Simulation summary

At the RPBE + transition-state theory with a kT/h prefactor level, a Ge dangling bond (backed by two Si and one Ge) near the interface of SiO2 on relaxed Si0.75Ge0.25(001) (0.9 Å into the Si0.75Ge0.25 from interface 1, total charge 0, reaction: Ge• + HF → Ge-F + H) (remark: one path at one site in one model; the released atom ends up bonded, not free; the products have a lower arrangement; not checked against measurements) shows a log10 of the reverse-reaction rate per second with zero-point vibrational energy correction, 125 °C of 4.9 and a log10 of the reverse-reaction rate per second with zero-point vibrational energy correction, 400 °C of 8.4.